At the DFT-PBEsol level, a (10$\bar{1}$0) slab of Mg$_3$La$_3$Pd$_2$In (space group P$\bar{6}$2m) (d$_{slab}$ = 19.6 Å) shows a specific surface energy of 1.05 J m⁻².
At the hybrid DFT (HSE06) level, a neutral silver monovacancy (site 2 of 2) in Ag$_4$Al$_3$ (space group R3) (28-atom supercell) shows a mean density of states in a window of roughly ±0.4 eV centred on E$_F$ of 0.258 states/eV per atom.
At the DFT (r2SCAN) level, HfZr$_2$Ru$_3$ (space group P$\bar{3}$m1) shows a lattice parameter a of 4.592 Å, a lattice parameter c of 11.26 Å, a D$_{calc}$ of 10.72 g/cm3, an average distance from each atom to its closest neighbor of 2.807 Å and a minimum distance between any two atoms of 2.801 Å.
According to HSE06+D3(BJ), a platinum substitutional (site 1 of 2) in S (space group P3$_2$) (site fraction 1/27) has a substitutional energy of 0.99 eV.
According to DFT-PBEsol, Hf$_4$Ti$_8$Bi$_3$Sb (space group Cm) has a mean density of states in a window of roughly ±0.4 eV centred on E$_F$ of 0.775 states/eV per atom and a mixing energy relative to HfTi$_2$Sb and HfTi$_2$Bi in the Cmcm structure of 2.371 meV atom⁻¹.
According to MVS, Y$_2$IrNi$_3$Ga$_4$ (space group P$\bar{4}$m2) has a mean density of states in a window of roughly ±0.4 eV centred on E$_F$ of 0.575 states/eV per atom.
At the DFT (r2SCAN) level, Os4SiGe3 (space group R3) shows a strong-absorption onset (α = 10 μm⁻¹) of 1.105 eV, a R at 589 nm of 47.23 %, a refractive index at 589 nm of 4.710, an extinction coefficient k at 589 nm of 1.760, a refractive index at 193 nm of 3.226 and an extinction coefficient k at 193 nm of 2.703.
At the MACE-MPA-0 (machine-learned potential) level, a (101) slab of Ni$_2$Cu (space group I4$_1$/amd) (d$_{slab}$ = 10.3 Å) shows a specific surface energy of 2.41 J m⁻².